Q: What does DD-RSH-CAM give for P_O in rutile (TiO2) (remark: this charge state isn't settled)?
A: The distance between P and its nearest neighbor Ti in the -1 charge state is 2.32 Å and the Δr(P) from the lattice site, q = -1 is 0.62 Å.